Calculated properties

Crystal, Space group, Method, Formation energy [eV per atom], measured
O2Pb, "Pnma, No. 62", r2SCAN meta-GGA, -0.93, "O2Pb (tetragonal, P42/mnm): formation enthalpy -277.4 kJ/mol (298 K)"